DFT results

Formula, Symmetry, System, Functional, Remark, Result
ScGe, Cmcm, -, DFT (PBEsol), -, N(E) within ~0.2 eV of EF 0.502 states/eV per atom; Fermi velocity averaged over the Fermi surface 4.491 10⁵ m/s; orientationally averaged unscreened plasma frequency 3.886 eV; orientationally averaged ρλ figure of merit 15.59 10⁻¹⁶ Ω m²
TiPdAu, I4mm, -1% biaxial strain in the (110) plane, HSEsol, -, N(E) within ~0.2 eV of EF 0.325 states/eV per atom; Fermi velocity averaged over the Fermi surface 5.358 10⁵ m/s; total energy per atom referenced to zero strain 4.002 meV/atom; mean in-plane stress σ∥ (positive = tensile) -4.288 GPa
CrPb4, Im-3m, -, DFT (LDA), not the ground state, N(E) within ~0.2 eV of EF 0.618 states/eV per atom; spin polarization around the Fermi energy 47.61 %; maximum atom-resolved spin moment 3.282 μB
B19 TiPd, No. 51, -, rMS-RPBEl, -, N(E) within ~0.2 eV of EF 1.053 states/eV per atom; Fermi velocity averaged over the Fermi surface 3.141 10⁵ m/s
Pt3Au2Cu, P-3m1, -0.5% uniaxial strain along [1-100], r2SCAN+SOC, -, N(E) within ~0.2 eV of EF 0.489 states/eV per atom
tetragonal CaGa₃Al₄, No. 123, on the lattice of SrGa3Al4, HSE12, -, N(E) within ~0.2 eV of EF 0.210 states/eV per atom
PdNi3Si4, Amm2, -, optPBE-vdW, -, N(E) within ~0.2 eV of EF 0.300 states/eV per atom
hexagonal titanium diboride, -, -0.75% uniaxial strain along [11-20], hybrid DFT (HSE06), -, "N(E) within ~0.2 eV of EF 0.100 states/eV per atom; total energy per atom referenced to zero strain 1.011 meV/atom; uniaxial stress (+ tensile, − compressive) -5.140 GPa"
CaAgI5Br, P1, -, DFT (PBEsol), -, N(E) within ~0.2 eV of EF 0.440 states/eV per atom; Voigt–Reuss–Hill shear modulus 5.89 GPa; E_Hill 15.86 GPa; Poisson's ratio (Hill) 0.347; aggregate compressional wave velocity VP 2.264 km s⁻¹; transverse sound velocity vt of the polycrystalline aggregate 1.095 km s⁻¹
ZrCuGe2, P4/nmm, -, DFT (r2SCAN), -, N(E) within ~0.2 eV of EF 0.393 states/eV per atom
trigonal barium digermanide (BaGe₂), No. 164, on the lattice of BaSi2, DFT (PBEsol), -, N(E) within ~0.2 eV of EF 0.170 states/eV per atom; Fermi velocity averaged over the Fermi surface 5.295 10⁵ m/s
tetragonal ScIrPtSn, No. 119, -, DFT (r2SCAN), -, N(E) within ~0.2 eV of EF 0.210 states/eV per atom; Fermi velocity averaged over the Fermi surface 3.467 10⁵ m/s; orientationally averaged unscreened plasma frequency 2.154 eV; unscreened plasma energy in the basal plane 1.669 eV; intraband plasma frequency ωp (E ∥ c) 2.890 eV; orientationally averaged ρλ figure of merit 57.44 10⁻¹⁶ Ω m²